{"formula": "gas-phase reaction GaH2(NMe2) → GaH(NMe2) + H", "xc": "a collision-limit estimate on r2SCAN-D4//PBE0-D3(BJ)", "remark": "not checked against measurements", "log10 of an upper bound on the high-pressure rate constant in s⁻¹ (200 °C)": -19.6, "log10 of an upper bound on the high-pressure rate constant in s⁻¹ (300 °C)": -13.2, "log10 of an upper bound on the high-pressure rate constant in s⁻¹ (400 °C)": -8.7}
{"formula": "reaction Ru(dmbd)(CO)3* → Ru(CH3C(CH)C(CH2)CH3)(CO)3* + H* on Ru(10-15)", "case": "dmbd: 2,3-dimethylbutadiene", "xc": "r2SCAN+rVV10//rev-vdW-DF2", "remark": "the same calculation in rev-vdW-DF2 missed its lab check; it probably has a faster way to split", "activation barrier from the adsorbed reactant [eV]": 1.30, "energy of the transition state relative to the gas-phase reactant [eV]": -3.46}
{"formula": "Cd–Bi pair (neutral atoms, isolated)", "case": "zero of energy at infinitely separated atoms, lowest electronic state obtained", "xc": "scalar-relativistic MP2", "remark": "not checked against measurements", "interaction energy (0.9 Å apart) [eV]": 546.9, "interaction energy (1 Å apart) [eV]": 349.9, "interaction energy (1.1 Å apart) [eV]": 225.7}
{"formula": "2H-molybdenum(IV) sulfide", "case": "indium substituting for molybdenum (InMo)", "xc": "r2SCAN+rVV10", "remark": "this charge state isn't settled", "Bader charge of the In atom (defect charge -1) [e]": 1.36}
{"formula": "4H-silicon carbide", "sg": "P6₃mc, no. 186", "case": "arsenic diffusing interstitially, path: the lowest for long-range travel within one plane, charge +1", "xc": "PBEsol", "remark": "a change of spin could lower the barrier; a rival form or path lies close; the supercell may bias an open shell's anisotropy; not checked against measurements", "lowest principal value of the saddle's elastic dipole less the ground state's orientation average (positive if it expands the crystal) [eV]": -18.5, "middle principal value of the saddle's elastic dipole less the ground state's orientation average (positive if it expands the crystal) [eV]": -3.7, "highest principal value of the saddle's elastic dipole less the ground state's orientation average (positive if it expands the crystal) [eV]": -2.4}
{"formula": "Si(111):H with one H per top Si", "case": "etch step (*Si)SiBr3 + Br2(g) → *SiBr + SiBr4(g) (Br2 breaking the last Si-Si back bond), simulation cell with a 1.15 nm² cross-section parallel to the surface", "xc": "RPBE//r2SCAN+rVV10", "remark": "r2SCAN+rVV10 missed its lab check on barriers; a lower path may exist", "activation barrier (from the adsorbed state) [eV]": 1.25, "transition-state energy (relative to the separated reactants) [eV]": 1.55, "reverse barrier (from the adsorbed products) [eV]": 4.02, "overall barrier (largest rise from any state to a later one, desorption included) [eV]": 1.55}
{"formula": "Hf3Nb2Ga3", "sg": "P63/mcm", "case": "r2SCAN structure", "xc": "r2SCAN", "ballistic conductance per area (across the (0001) plane) [×10¹⁵ S/m²]": 0.253, "ballistic conductance per area (across the (10-10) plane) [×10¹⁵ S/m²]": 0.209, "ballistic conductance per area (across the (11-20) plane) [×10¹⁵ S/m²]": 0.212, "ballistic conductance per area (across the (10-11) plane) [×10¹⁵ S/m²]": 0.257}
{"formula": "cobalt monosilicide", "sg": "P2₁3, no. 198", "case": "free-standing (100) nanofilm (thickness 1.1 nm), projected on atom-centered spheres, at 300 K, transport along the better-conducting in-plane <100> axis, 20 atomic layers thick, two Co/Si surfaces each cut 0.87 Å above the adjacent Co/Si layer", "xc": "r2SCAN", "remark": "magnetic here, unlike the bulk, perhaps spuriously; functionals differ widely on its moments", "share of the ballistic conductance (layer 19 from the top, Si) [%]": 2.0, "share of the ballistic conductance (layer 20 from the top, Co) [%]": 10.8}